Simulation summary

Q: What does WC give for a (111)-oriented surface of WIr$_3$ (Pm-3m, No. 221) (film thickness 6.7 Å) (remark: doubtful: it includes the strain energy of another functional's geometry)?
A: The specific surface energy is 2.73 J/m².

Q: What does r2SCAN+rVV10 give for a (010)-oriented surface of AgCoF$_4$ (Cmmm, No. 65) (film thickness 14.5 Å) (remark: not the ground state; doubtful: it includes the strain energy of another functional's geometry)?
A: The specific surface energy is 0.32 J/m².

Task: estimate the DFT (PBEsol) result for a (100)-oriented surface of LaNiSiN (P4/nmm, No. 129) (film thickness 3.8 Å).
Answer: specific surface energy 1.46 J/m²

Task: estimate the MACE-MPA-0 (machine-learned potential) result for a (100)-oriented surface of CrPd$_2$Au$_6$ (C2/m, No. 12) (film thickness 11.5 Å) (remark: not the ground state).
Answer: specific surface energy 0.90 J/m²

Task: estimate the r2SCAN meta-GGA result for the (001) surface of Ga-III (I4/mmm) (11.2 Å film).
Answer: specific surface energy 0.40 J/m²
In the lab, Ga (Cmce) shows a mean surface energy of 0.767 J/m² (283 to 293 K).

Task: estimate the r2SCAN+SOC result for the (001) surface of Y2InN (Cmcm) (12.0 Å film) (remark: doubtful: it includes the strain energy of another functional's geometry).
Answer: specific surface energy 0.99 J/m²

Q: What does optPBE-vdW give for a (10-10)-oriented surface of Zr$_6$GaBi$_2$ (P-62m, No. 189) (film thickness 13.3 Å) (remark: doubtful: it includes the strain energy of another functional's geometry)?
A: The specific surface energy is 1.40 J/m².

Q: What does r2SCAN meta-GGA give for a (110)-oriented surface of Ca$_2$Ta$_2$O$_7$ (C2/m, No. 12) (film thickness 5.4 Å)?
A: The specific surface energy is 0.89 J/m².

Q: What does SOGGA give for a (100)-oriented surface of WTiO$_4$ (P2$_1$2$_1$2, No. 18) (film thickness 11.6 Å) (remark: doubtful: it includes the strain energy of another functional's geometry)?
A: The specific surface energy is 1.35 J/m².

Q: What does r2SCAN meta-GGA give for a (100)-oriented surface of ZrCuSi$_2$ (P4/nmm, No. 129) (film thickness 3.7 Å) (remark: doubtful: it includes the strain energy of another functional's geometry)?
A: The specific surface energy is 1.76 J/m².

Task: estimate the WC result for a (110)-oriented surface of Y$_4$AlSe$_2$ (Cmcm, No. 63) (film thickness 7.6 Å) (remark: doubtful: it includes the strain energy of another functional's geometry).
Answer: specific surface energy 1.14 J/m²

Task: estimate the HSE12+SOC result for a (010)-oriented surface of InAlPSb (P2$_1$/m, No. 11) (film thickness 9.9 Å) (remark: doubtful: it includes the strain energy of another functional's geometry).
Answer: specific surface energy 0.35 J/m²